[PET-OMat-S+D3(BJ) (machine-learned potential)] WSSe (space group Pnnm), neutral S vacancy, 24-atom cell, from the pure elements: formation energy = 3.8 eV
[PBEsol] CaLaCuTe3 (calcium lanthanum copper telluride) (space group P21/m, No. 11), (010) slab, 8.6 Å slab: ionization potential = 4.6 eV
[PET-MAD-S 1.6 (machine-learned potential)] MgPbSn2Te4 (magnesium lead tin telluride) (space group P2/m, No. 10), neutral tellurium vacancy defect (next to 1 Mg, 2 Pb and 3 Sn), 32-site supercell, all Δμ = 0 relative to the elemental phases: formation energy = 2.1 eV
[PET-OMat-S (machine-learned potential)] Fe3Ni4 (space group Immm): volume = 11 Å³ per atom
[r2SCAN] ScGeSbTe4 (space group P1, No. 1), neutral tellurium vacancy defect (next to 2 Ge and 3 Sb), 28-site supercell, all Δμ = 0 relative to the elemental phases (remark: doubtful: it includes the strain energy of another functional's geometry): formation energy = 1.2 eV
[HISS] TaNbC2 (tantalum niobium carbide) (space group R3m, No. 160): density of states within about 0.4 eV of the Fermi level = 0.256 states/eV per atom
[r2SCAN] NbMoSn4 intermetallic (space group I4/mcm, No. 140), substitutional aluminum impurity at the tin site, 6.25% Al-doped: lattice constant a = 6.817 Å, lattice constant c = 11.18 Å, mean distance from the doped site to its 13 nearest neighbours = 3.196 Å, change in volume per atom = -0.884 %
[r2SCAN] HfTiAuCu intermetallic (space group P4mm, No. 99), (110) slab, 4.6 Å slab (remark: doubtful): density of states within about 0.2 eV of the Fermi level = 0.987 states/eV per atom
[PBEsol] Ba3CaRu2O9 (barium calcium ruthenium oxide) (space group P-3m1, No. 164), substitutional copper impurity at the ruthenium site, 16.7% Cu-doped: spin polarisation near the Fermi level = 23.66 %, net spin moment of the cell = 3.285 μB, largest spin moment on one atom = 1.099 μB
[PBEsol+DMFT] γ-TiAl (space group P4/mmm): largest lasting moment of a d shell in the paramagnet = 0.306 μB, largest instantaneous moment of a d shell = 1.659 μB
[PBEsol] Mg2LaPd intermetallic (space group Cmcm, No. 63), substitutional cadmium impurity at the magnesium site, 1/12 substitution: density of states within about 0.4 eV of the Fermi level = 0.571 states/eV per atom
[HSE06] BaSrTe2 (barium strontium telluride) (space group R3m, No. 160), neutral antisite barium on the strontium sublattice, 28-atom host supercell: calculated widest gap near the Fermi level = 2.497 eV, calculated gap between filled and empty levels = 2.497 eV
[PBEsol] W4NbCN4 (space group P3m1, No. 156), substitutional phosphorus impurity at the nitrogen site (site 3 of 4), 25% P-doped: density of states within about 0.4 eV of the Fermi level = 0.458 states/eV per atom
[PBEsol] FrK2NbO4 (francium potassium niobium oxide) (space group I-42m, No. 121): formation energy = -2.2 eV per atom
[r²SCAN+SOC] Cd2HgZn3Se6 (cadmium mercury zinc selenide) (space group Cm, No. 8), substitutional bismuth impurity at the selenium site (next to 1 Cd, 2 Hg and 1 Zn), 1/18 substitution (remark: doubtful: it includes the strain energy of another functional's geometry): substitution energy = 2.3 eV
[r2SCAN] CoGa2Al6 intermetallic (space group Immm, No. 71), (010) slab, 11.9 Å slab: density of states within about 0.2 eV of the Fermi level = 0.385 states/eV per atom
[r²SCAN+D3(BJ)] ZrNbN2 (space group P63mc), neutral H interstitial, 32-atom cell, from the pure elements (remark: doubtful): formation energy = 1.0 eV
[LDA] TaWSi (tantalum tungsten silicide) (space group Pnma, No. 62), substitutional molybdenum impurity at the tantalum site, 1/8 substitution: density of states within about 0.4 eV of the Fermi level = 0.610 states/eV per atom
[PBEsol] HfCoSi (space group Pnma), (010) surface, 5.7 Å film: surface energy = 2.7 J/m²
[r2SCAN] Sc4AuCu2Ga intermetallic (space group R-3m, No. 166), substitutional silver impurity at the gold site, 1/4 substitution: lattice constant a = 4.673 Å, lattice constant c = 22.95 Å, mean distance from the doped site to its 8 nearest neighbours = 2.884 Å, change in volume per atom = 0.196 %
[PBEsol+D3(BJ)] Hg2STe(110) slab (space group I-42d, No. 122), 6.6 Å slab (remark: doubtful: it includes the strain energy of another functional's geometry): surface energy = 0.5 J/m²
[r2SCAN] B2 PdCu (space group Pm-3m), Hf substituting for Cu, 25% Hf (remark: doubtful: the average over energy may be far from the value at the Fermi level itself, and can even change the other way): density of states within about 0.4 eV of the Fermi level = 0.372 states/eV per atom
[r²SCAN+rVV10] In4Se3S (space group Pm, No. 6): calculated widest gap near the Fermi level = 0.886 eV, calculated gap between filled and empty levels = 0.886 eV
[PBEsol] hexagonal Ga2S3 (space group P61, No. 169), substitutional cadmium impurity at the gallium site (site 2 of 2), 1/12 substitution: substitution energy = 1.2 eV
[LDA (VWN)] CrIr3 intermetallic (space group P63/mmc, No. 194): density of states within about 0.4 eV of the Fermi level = 0.874 states/eV per atom, spin polarisation near the Fermi level = 12.35 %, largest spin moment on one atom = 0.448 μB
[PBEsol] TaRuPtPd intermetallic (space group Pmmm, No. 47), neutral antisite ruthenium on the tantalum sublattice, 32-atom host supercell: density of states within about 0.4 eV of the Fermi level = 0.800 states/eV per atom
[HSE06] Ca2Ti3O8 (space group C2/m): calculated smallest direct gap = 4.711 eV
[MACE-MPA-0 (machine-learned potential)] Nb2Co2GaSb (niobium cobalt gallium antimonide) (space group I-42d, No. 122): formation energy = -0.3 eV per atom
[PET-OMAD-S (machine-learned potential)] Pd7InGe2 (space group I4/mmm): lowest optical phonon at the zone centre (negative if imaginary) = 71.45 cm⁻¹
[r2SCAN] Sc2AuGa3 intermetallic (space group P3m1, No. 156), neutral antisite scandium on the gold sublattice, 36-atom host supercell: mean outward shift of the defect site's first shell of neighbours = 0.011 Å, largest shift of a host atom = 0.262 Å
[PBEsol] Na2SrCoO4 (sodium strontium cobalt oxide) (space group I-4, No. 82), (100) slab, 5.7 Å slab: electron affinity = 4.2 eV
[PBEsol] CaCu3O4 (calcium copper oxide) (space group Cmmm, No. 65): lattice constant a = 5.393 Å, lattice constant b = 10.77 Å, lattice constant c = 3.272 Å